[EAM (force field)] Co4Cu3Ni3Pt2 (#25), 1 + 1 superlattice: volume per atom = 12 Å^3/atom